DFT results

Crystal	Symmetry	System	Theory	Remark	Result
Pd occupying a Cu site at the coincidence-site-lattice Σ5 (310)[001] symmetric tilt boundary in θ-CuAl₂	-	one solute atom per 0.91 nm²	r2SCAN	not checked against measurements	min E_seg vs. substitutional solute in bulk CuAl₂ (E_seg < 0: segregation favored) -0.06 eV
cubic InP	F4̄3m	Re_{In} defect, in its lowest form at each charge	DD-r²SCAN	-	relaxation volume ΔV_rel of the +2 charge state, Fermi energy at the valence band edge -6.6 Å³; charge-state +2 relaxation volume, Fermi level pinned to the conduction band edge 21.5 Å³; dE_f/dε_∥ ((001) biaxial strain, tension positive, charge state +2, EF = E_VBM) 27 meV/%; ∂E_form/∂ε for [110] uniaxial loading with free lateral relaxation, tensile strain positive, charge +2, Fermi energy at the VBM 13 meV/%